DFT results

formula  case  theory  remark  result
SiO(ads) on Si-precovered Mo(110) with an Si areal density of 16.9 × 10^14 cm⁻²  in-plane cell area 1.12 nm²  r2SCAN+rVV10//rev-vdW-DF2  the same calculation in rev-vdW-DF2 missed its lab check on clean surfaces  energy of adsorption (negative = exothermic) -2.23 eV; change in adsorption energy relative to the clean surface (positive = weaker binding) 1.56 eV
H2S on hydroxylated α-quartz SiO2(0001) with 9.7 geminal (Q2) silanols per nm²  0.70 intact molecules per nm²  RPA@PBEsol//r2SCAN+rVV10  the same calculation in CCSD(T)-corrected RPA+rSE missed its lab check  adsorption energy, defined as E(adsorbate/surface) − E(surface) − E(free adsorbate) -0.17 eV
butanal adsorbed on Ru(0001), with a quarter layer of O in hcp hollows (2×2)  coverage 0.99 per nm², intact  r2SCAN+rVV10  not checked against measurements  adsorption energy, defined as E(adsorbate/surface) − E(surface) − E(free adsorbate) -1.43 eV
amorphous Al2O3 with 7.2 F per nm², with adsorbed HfCl4  0.90 intact molecules per nm²  RPA+rSE@PBEsol//r2SCAN+rVV10  not checked against measurements; one small patch, and a learned potential made the glass; the surface is metastable, as it has a lower form; at best metastable, as a reacted form is lower in r2SCAN+rVV10  adsorption energy, defined as E(adsorbate/surface) − E(surface) − E(free adsorbate) -1.54 eV
CF4 on Si(100)-(2×1) with each dimer atom capped by a single F  0.85 intact molecules per nm²  rev-vdW-DF2//r2SCAN+rVV10  not checked against measurements  adsorption energy, defined as E(adsorbate/surface) − E(surface) − E(free adsorbate) -0.17 eV
CF2 adsorbed on fluorinated monoclinic HfO2(001), with 7.6 bridging F per nm²  coverage 0.95 per nm², intact  ωB97M-V//r2SCAN+rVV10  not checked against measurements; one of several forms of this termination; the surface is metastable, as it has a lower form; at best metastable, as a reacted form is lower in r2SCAN+rVV10  adsorption energy, defined as E(adsorbate/surface) − E(surface) − E(free adsorbate) -1.11 eV
cyclo[C(CH2)CHCHCHCH] adsorbed on Ir(111)  -  r2SCAN+rVV10//rev-vdW-DF2  the same calculation in rev-vdW-DF2 missed its lab check  energy of adsorption (negative = exothermic) -4.30 eV; ΔE_f [CH4(g)/H2(g) reference] 4.54 eV
H2O adsorbed on β-Si3N4(0001) with 6.0 Si-H and 6.0 NH per nm²  coverage 0.67 per nm², intact  r2SCAN+rVV10  not checked against measurements  adsorption energy, defined as E(adsorbate/surface) − E(surface) − E(free adsorbate) -0.40 eV
Si2H6 adsorbed on Mo/Si-terminated tetragonal MoSi2(110)  -  RPBE//rev-vdW-DF2  the same calculation in rev-vdW-DF2 missed its lab check; an adsorbate has partly split  energy of adsorption (negative = exothermic) -1.16 eV; ΔE_f [SiH4(g)/H2(g) reference] -1.04 eV
Hf(OEt)4 adsorbed on bare TiN(100)  coverage 0.56 per nm², intact  r2SCAN+rVV10  this method missed its lab check; counts from the monomer, though the vapour can be largely dimers  adsorption energy, defined as E(adsorbate/surface) − E(surface) − E(free adsorbate) -4.00 eV
HF on GaN(0001) with 75% of top Ga sites capped by OH and 25% by H2O  0.95 intact molecules per nm²  RPA+rSE@PBEsol//r2SCAN+rVV10  not checked against measurements; the slab has an unscreened polarization field; the surface is metastable, as it has a lower form  adsorption energy, defined as E(adsorbate/surface) − E(surface) − E(free adsorbate) -0.85 eV
H2S adsorbed on hydroxylated wurtzite ZnO(0001), with 5.6 bridging OH per nm²  coverage 0.92 per nm², intact  r2SCAN+rVV10  not checked against measurements; the slab has an unscreened polarization field; at best metastable, as a reacted form is lower in r2SCAN+rVV10; a bond of the surface opens  adsorption energy, defined as E(adsorbate/surface) − E(surface) − E(free adsorbate) -0.49 eV
SiMe2(NMe2)2 adsorbed on bare monoclinic ZrO2(-111)  coverage 0.75 per nm², intact  r2SCAN+rVV10  not checked against measurements  adsorption energy, defined as E(adsorbate/surface) − E(surface) − E(free adsorbate) -1.83 eV